DFT results

| formula | symmetry | functional | remark | bulk modulus B [GPa] |
|---|---|---|---|---|
| WTiRuNi | Pmmm, no. 47 | DFT (PBEsol) | - | 248 |
| TaCoPtZn | I4̄m2, no. 119 | PET-OMat-S (machine-learned potential) | - | 205 |
| NiAuAg₂ | R3m, no. 160 | EAM (force field) | - | 121 |
| Cu3TaSe3Te | R3m | DFT (PBEsol) | - | 40 |
| Al₂S₂Se | Cc, no. 9 | HISS+SOC | - | 32 |
| SrHfPt | P4/nmm, no. 129 | HSE06 hybrid DFT | - | 55 |
| Pd₉MgZn₂ | P3̄m1, no. 164 | PET-MAD-S 1.6 (machine-learned potential) | - | 140 |
| GeHfO₃ | R3m, no. 160 | PET-MAD-S 1.6+D3(BJ) (machine-learned potential) | - | 137 |
| Ti2NiB2 | Cmmm | DFT (PBEsol) | - | 219 |
| CoRh | Amm2, no. 38 | r2SCAN meta-GGA | doubtful | 232 |
| Ba4AsBrCl4 | Cm | DFT (PBEsol) | - | 24 |
| W₄VN₅ | P6̄m2, no. 187 | MACE-MPA-0 (machine-learned potential) | - | 441 |
| Mg2CdZnSe4 | P-4m2 | DFT (PBEsol) | - | 52 |
| B2PSb | R3m | r2SCAN meta-GGA | - | 128 |
| InGa6As5Sb2 | Imm2 | PET-OMat-S (machine-learned potential) | - | 52 |
| ordered Hf₀.₅Ti₀.₅Ir₃ | Fm3̄m, no. 225 | DFT (PBEsol) | - | 315 |
| ScSeO3Cl | P21/m | DFT (PBEsol) | - | 59 |
| Fe4Ni5 | I4/mmm | MACE-MPA-0 (machine-learned potential) | - | 181 |
| Ce₃FeN | Pm3̄m, no. 221 | MACE-MPA-0 (machine-learned potential) | not the ground state | 67 |
| HfV₂O | Cmmm, no. 65 | MACE-MPA-0 (machine-learned potential) | doubtful: the cell is unstable against strain in DFT | 146 |
| TaTiSi | Cmcm, no. 63 | DFT (PBEsol) | - | 186 |
| TaIrNi | Imm2, no. 44 | DFT (PBEsol) | - | 273 |
| CdZnAl4O8 | F-43m | PET-OMAD-S (machine-learned potential) | - | 191 |
| CaFeS₂O₈ | C2/m, no. 12 | DFT (PBEsol) | - | 61 |
| NaAg₂GaCl₆ | R3, no. 146 | DFT (PBEsol) | - | 34 |
| TiNiCo₅ | P4/mmm, no. 123 | PET-OMat-S (machine-learned potential) | - | 160 |
| ordered CuGaS₀.₅Te₁.₅ | C2, no. 5 | N12 | - | 57 |
| W₂TiSiC₄ | P3m1, no. 156 | DFT (PBEsol) | - | 219 |
| V₄Rh | C2/m, no. 12 | DFT (PBEsol) | - | 226 |
| ordered Ta₀.₅Nb₀.₅W | Fm3̄m, no. 225 | SevenNet-0 (machine-learned potential) | - | 253 |
| TaFe₄Pd | F4̄3m, no. 216 | MACE-MPA-0 (machine-learned potential) | - | 207 |
| Cu2HgPbS2Te2 | Fmm2 | DFT (PBEsol) | - | 57 |